Calculated properties

crystal, space group, system, theory, remark, result
reaction Al(N(CH3)2)3I* → Al(N(CH3)2)2I* + N(CH3)2* on Al-terminated γ-TiAl(110), -, -, RPBE//rev-vdW-DF2, -, activation barrier from the adsorbed reactant 0.57 eV
HfZrO4, Pc, "Au on Hf's site, an ordered alloy, in its lowest form at each charge", DFT-r2SCAN, not checked against measurements, transition level above valence band (0/-1) 0.90 eV; pressure coefficient of the transition level's height above the valence band (0/-1) -3 meV/GPa; pressure coefficient of the transition level's depth below the conduction band (0/-1) 16 meV/GPa